First-principles data

crystal, space group, system, theory, computed E_gap [eV], observed
InS (indium sulfide), Pnnm, +3.6% biaxial strain in the (100) plane, PBE0, 2.32, "unstrained InS (β, orthorhombic, Pnnm): band gap = 2.07 eV (indirect)"